DFT results

| crystal | system | method | Ge 4s character of the excess-electron orbital in the fragmented anion [%] | F 2p character of the excess-electron orbital in the fragmented anion [%] | Ge 4p character of the excess-electron orbital in the fragmented anion [%] | excess-electron MO character beyond the occupied free-atom AO shells in the dissociated anion [%] | spatial extent (rms radius) of the excess-electron orbital in the fragmented anion [Å] |
|---|---|---|---|---|---|---|---|
| gaseous GeF4(SMe2) | name: (dimethyl sulfide)tetrafluorogermanium | ωB97M-V//ωB97X-D3(BJ) | 38 | 35 | 20 | 5 | 1.7 |